When a (113)-oriented surface of WRe (P4/nmm) is calculated with r2SCAN, the electron work function is 4.46 eV.
When a (031)-oriented surface of HfTa₈MoGa₂ (Cccm) is calculated with r2SCAN, the electron work function is 3.96 eV.
We ran r2SCAN on a (101̄)-oriented surface of Mn₂FeC (P2₁/c) and found that its electron work function is 4.44 eV.
When a (110)-oriented surface of Pt₆AlSn (Fm3̄m) is calculated with r2SCAN, the electron work function is 4.66 eV.
We ran r2SCAN on a (331)-oriented surface of Fe₂MnGa (Fm3̄m) and found that its electron work function is 4.33 eV.
When the (021) surface of YTcRu (Cmcm) is calculated with r2SCAN, the electron work function is 3.17 eV.
We ran r2SCAN on the (221) surface of AgZn3 (Pm-3m) and found that its electron work function is 4.37 eV.
We ran r2SCAN on a (101̄2)-oriented surface of DyZrB₄ (P6/mmm) and found that its electron work function is 3.53 eV.
We ran r2SCAN on the (10-1) surface of Ge3P5 (C2/m) and found that its electron work function is 5.16 eV.
When a (221)-oriented surface of Co₃Ni (Pm3̄m) is calculated with r2SCAN, the electron work function is 4.64 eV.
When a (111)-oriented surface of nickel monophosphide (Pbca) (no spin) is calculated with r2SCAN, the electron work function is 5.12 eV.
We ran r2SCAN on a (110)-oriented surface of Ta₂W₃Si₁₀ (C2/m) and found that its electron work function is 4.87 eV.